Computed values

[hybrid DFT (HSE06)] Ti on Mo's site beside O on S's site in free-standing monolayer 2H-MoS2 (remark: not checked against measurements): formation energy when neutral (from hcp Ti, O2 gas, bcc Mo and α-S) = -1.46 eV
[DFT (PBEsol)] α-titanium, Ni at a substitutional site (remark: this method missed its lab check): lowest principal value of the elastic dipole (positive if it expands the crystal) = -6.8 eV, middle principal value of the elastic dipole (positive if it expands the crystal) = -5.7 eV, highest principal value of the elastic dipole (positive if it expands the crystal) = -5.7 eV
[RPBE//rev-vdW-DF2] AlHCl* on Ru(0001) (remark: the same calculation in rev-vdW-DF2 missed its lab check): formation energy (against Al(s) and HCl(g)) = -2.71 eV
[HSE06-D3(BJ)//r2SCAN+rVV10] fluorinated monoclinic ZrO2(-111), with 18.0 F per nm², reaction ZrI3* + F* → Zr vacancy + ZrFI3(g) at a top Zr atom (originally bonded to already come out onto the surface, 6.4 Å from its site, and has 6 F), in a rebuilt form of the surface, 1.33 nm² cell (remark: not checked against measurements; the surface has many rebuilt forms, and lower ones may exist; the surface is metastable, as it has a lower form): desorption energy of the etch product = 2.57 eV
[LAK on r2SCAN geometries] amorphous In-Ga-Zn oxide (In:Ga:Zn = 3:1:2), Zn atom (neighbours O at 1.93, 1.98 and 2.01 Å; H at 1.68 Å; nearest metal In at 2.98 Å; 1.68 Å from the defect) at interstitial H (charge -1; as H on metal; nearest metals Zn at 1.7 Å, In at 1.9 Å, Ga at 2.4 Å, Zn at 3.2 Å and In at 3.3 Å) (remark: such values missed their lab check; a learned potential made the glass; usually not the lowest form at this charge; the sign means little, as η is near 1): quadrupole coupling C_Q of ⁶⁷Zn = -15.1 MHz, field-gradient asymmetry η = 0.92
[hybrid DFT (HSE06)] CaAu2 in Imma, r2SCAN structure, axes a < b < c: product ρλ of resistivity and mean free path (constant mean free path, along a) = 12.3 ×10⁻¹⁶ Ω m², product ρλ of resistivity and mean free path (constant mean free path, along b) = 20.7 ×10⁻¹⁶ Ω m², product ρλ of resistivity and mean free path (constant mean free path, along c) = 14.8 ×10⁻¹⁶ Ω m², product ρλ of resistivity and mean free path (constant mean free path, from the conductivity's mean over directions) = 15.2 ×10⁻¹⁶ Ω m²
[HSE06 on r2SCAN geometries] amorphous In-Ga-Zn oxide (In:Ga:Zn = 3:1:1), In atom (neighbours O at 2.13, 2.13, 2.16, 2.22, 2.23 and 2.28 Å; nearest metal Zn at 3.03 Å; 5.09 Å from the defect) at an O vacancy (charge +1; the missing O was bonded to 4 In; nearest metals In at 1.9 Å, In at 2.1 Å, In at 2.3 Å, In at 2.8 Å and Zn at 3.8 Å) (remark: a learned potential made the glass; the structure isn't a minimum in HSE06; this form is never the stable one in HSE06): net s spin on the atom (in its PAW sphere) = 0.002 electrons, net p spin on the atom (in its PAW sphere) = 0.002 electrons, net d spin on the atom (in its PAW sphere) = 0.001 electrons
[LAK] YCuSb2 in P4/nmm, r2SCAN structure: ballistic conductance per area (across the (001) plane) = 0.185 ×10¹⁵ S/m², ballistic conductance per area (across the (100) plane) = 0.492 ×10¹⁵ S/m², ballistic conductance per area (across the (110) plane) = 0.434 ×10¹⁵ S/m², ballistic conductance per area (across the (101) plane) = 0.460 ×10¹⁵ S/m², ballistic conductance per area (across the (111) plane) = 0.420 ×10¹⁵ S/m²
[rev-vdW-DF2//r2SCAN+rVV10] HfI₄ adsorbed on Cl-terminated Si(100)-(2×1) with one Cl per dimer atom, molecularly adsorbed at 0.85 per nm² (remark: not checked against measurements; at best metastable, as a reacted form is lower in r2SCAN+rVV10): adsorption energy (negative if bound) = -0.39 eV
[HSE06 on r2SCAN geometries] non-crystalline InGaZnO₄ formed by cooling at 270 kelvin per picosecond, O atom (bonded to 2 In and 2 Zn; 3.84 Å from the defect) at interstitial H (charge -1; as a hydroxyl; nearest metals Zn at 2.4 Å, Zn at 2.5 Å, Ga at 2.5 Å, Zn at 2.9 Å and Zn at 3.1 Å) (remark: such values missed their lab check; a learned potential made the glass; metals trap two of the electrons, and in HSE06 such forms are almost never as stable as charge +1): quadrupole coupling C_Q of ¹⁷O = -3.61 MHz
[HSE06 ΔSCF on r2SCAN geometries] diamond-cubic germanium, Se at a substitutional site, at the measured lattice, charge +2, atom: Se with 4 Ge at 2.59 to 2.60 Å, part of the defect (remark: such values missed their lab check, which had only other elements; one k-point can split like atoms by about 0.3 eV; less sure, as charge may have moved towards the hole): core-level Se 3d binding-energy shift (relative to Se on Ge's site at charge 0) = 1.03 eV
[HSE06 on r2SCAN geometries] amorphous mixed oxide of indium, gallium and zinc in the atomic proportions 4:2:3, O atom (bonded to 1 In, 1 Ga and 1 Zn; 3.35 Å from the defect) at interstitial H (charge -1; as H on metal; nearest metals Zn at 1.6 Å, Zn at 2.0 Å, Ga at 2.5 Å, In at 3.2 Å and In at 3.2 Å) (remark: such values missed their lab check; a learned potential made the glass; usually not the lowest form at this charge): quadrupole coupling C_Q of ¹⁷O = 6.03 MHz
[hybrid DFT (HSE06)] beta-Si3N4 in P63/m, C on N's site next to O on N's site, in its lowest form at each charge (remark: not checked against measurements): lowest principal value of the elastic dipole (positive if it expands the crystal) (charge 0) = -1.8 eV, middle principal value of the elastic dipole (positive if it expands the crystal) (charge 0) = 5.7 eV, highest principal value of the elastic dipole (positive if it expands the crystal) (charge 0) = 6.1 eV
[harmonic transition-state theory on rev-vdW-DF2] reaction Ti(CH3)Cp2* → TiCp2* + CH3* on Al-terminated Al3Ti(110) (remark: this method missed its lab check on barriers; a bond is so stretched that an adsorbate may be little more than its pieces; only an estimate, as no saddle converged): log10 of the backward rate constant in s⁻¹ (300 °C, per site at unit coverages) = 10.2
[hybrid DFT (HSE06)] magnesium- and vanadium-codoped wurtzite AlN, with 33.3% and 16.7% of cation sites occupied, respectively, fully relaxed Al₂₄Mg₁₆V₈N₄₈ supercell, one special quasi-random structure: longitudinal sound speed along c at open circuit = 8.42 km/s
[RPBE] Σ7 (321)[-111] symmetric tilt grain boundary in fcc Cu (remark: the same calculation in r2SCAN missed its lab check): grain boundary energy = 0.774 J/m²
[transition-state theory on ωB97M-V//PBE0-D3(BJ) with Lindemann falloff] gas-phase reaction Al(dmap)Cl2 → AlHCl2 + CH3N(CH3)CH2C(CH3)O, dmap: 1-dimethylamino-2-propoxide (remark: this method missed its lab check on main-group rates; the saddle lies below the separated products): log10 of the rate constant in s⁻¹ (300 °C, in 100 Pa of N2) = -9.0
[LAK on r2SCAN geometries] a-In₂O₃, O atom (bonded to 4 In; to 3 In without the defect; 2.56 Å from the defect) at interstitial H (charge -1; as H on metal; nearest metals In at 1.9 Å, In at 2.0 Å, In at 2.8 Å, In at 2.8 Å and In at 3.1 Å) (remark: such values missed their lab check; a learned potential made the glass; usually not the lowest form at this charge; includes a lasting rearrangement of the glass): quadrupole coupling C_Q of ¹⁷O = 3.46 MHz
[rev-vdW-DF2] dissociation of adsorbed CCHCH(O)CHC into adsorbed CCHCHCHC and O on Ir(111) (remark: this method missed its lab check): activation barrier from the adsorbed reactant = 0.54 eV
[HSE06 on r2SCAN geometries] amorphous mixed oxide of indium, gallium and zinc in the atomic proportions 2:1:1, O atom (bonded to 1 In, 2 Ga and 1 Zn at 1.94 to 2.39 Å), quenched structure 4, no defects (remark: such values missed their lab check; a learned potential made the glass): quadrupole coupling C_Q of ¹⁷O = -1.54 MHz
[rev-vdW-DF2] Ti(CH3NCH2)(N(CH3)2)3 adsorbed on Al-terminated γ-TiAl(110): shortest bond from adsorbate Ti to surface Al = 2.94 Å, shortest bond from adsorbate Ti to surface Ti = 2.95 Å, shortest bond from adsorbate C to surface Al = 2.12 Å, shortest bond from adsorbate C to surface Ti = 2.48 Å, shortest bond from adsorbate H to surface Ti = 2.03 Å, shortest bond from adsorbate N to surface Al = 1.96 Å
[r2SCAN-D4//PBE0-D3(BJ)] gas-phase reaction InCl2(NH2) → InCl(NH2) + Cl (remark: not checked against measurements): bond dissociation enthalpy at 298 K = 367.7 kJ/mol
[r2SCAN on r2SCAN+rVV10 geometries] clean AlN(101̄0), Mo atom (in ClMoO2; bonded to 2 O and Cl, and to N of the surface) of the adsorbed product of the step MoO2Cl2 → MoO2Cl* + Cl*, at a coverage of 1.08/nm² (remark: the product may have lower forms): Bader charge of Mo (ground state) = 2.45 e
[rev-vdW-DF2] Rh(111): Rh(CF₃C(O)CC(CF₃)O)(CO)₂* -> Rh(CO)₂* + CF₃C(O)CC(CF₃)O* (remark: this method puts whole depositions too far uphill): reaction energy (each species adsorbed separately) = 0.03 eV
[rev-vdW-DF2] formation of cyclo[CH₂CH₂CH₂CH₂CH]* and H* from cyclo[CH₂CH₂CH₂CH₂CH₂]* on the Si termination of tetragonal MoSi₂(112) (remark: not checked against measurements): reaction energy (each species adsorbed separately) = -0.81 eV
[DFT (PBEsol)] N at the Σ13 (431)[-111] symmetric tilt grain boundary in bcc Mo, 0.99 solute atoms per nm² (remark: the same calculation in r2SCAN missed its lab check): segregation energy from its most stable site in bulk Mo (negative if bound) (most stable site) = -1.65 eV
[HSE06-D3(BJ)//r2SCAN+rVV10] amorphous MoO₃ with 4.1 × 10¹⁴ OH/cm² (model of Mo native oxide), bis(tert-butylimido)bis(dimethylamido)molybdenum adsorbed, 1.46 nm² periodic slab model (remark: not checked against measurements; an electron probably moves on adsorption; one patch of a glass that a learned potential made; the adsorbed molecule is an ion): molecular adsorption energy (negative if bound) = -1.75 eV
[ωB97M-V/SMD//B3LYP-D4] first intermediate in the aqueous cleavage of the Si-O bond of SiH(OH)2-OSiH3 (a cluster model of hydrogen silsesquioxane) by H3PO4, 3 further explicit waters, etchant at 1 mol/L, associative path; at this point: adduct: Si-O Wiberg bond order (bond to the leaving group) = 0.69, intrinsic atomic orbital charge on the central Si = 1.63 e, intrinsic atomic orbital charge on the leaving O = -1.02 e
[scalar-relativistic r2SCAN] isolated neutral Ge–Ba diatomic system, lowest state found, E_int/Vnn, with Vnn the nuclear repulsion energy (remark: not checked against measurements): screening function (1.3 Å apart) = 0.00313, screening function (1.4 Å apart) = 0.00228, screening function (1.5 Å apart) = 0.00163, screening function (1.6 Å apart) = 0.00115, screening function (1.8 Å apart) = 0.000518, screening function (2 Å apart) = 0.000176
[B2GP-PLYP-D3(BJ)//ωB97X-D3(BJ)] Pt(PF₃) → Pt + PF₃ (gas phase) (remark: not checked against measurements; includes a large, rough spin-orbit shift; a ground state's spin is unsure): bond dissociation energy at 0 K = 3.09 eV
[PBE0-D3(BJ)//ωB97X-D3(BJ)] gaseous BCl2(NEt2), name: dichloro(diethylamino)borane (remark: not checked against measurements; the ion is at best metastable; a dipole-bound anion wouldn't show in this basis): adiabatic electron affinity = -0.61 eV
[ωB97M-V//ωB97X-D3(BJ)] gaseous WCl2(OH)⁻, triplet, anion of: dichloro(hydroxo)tungsten (remark: a ground state's spin is unsure): electronic energy of the quintet relative to the triplet = 0.04 eV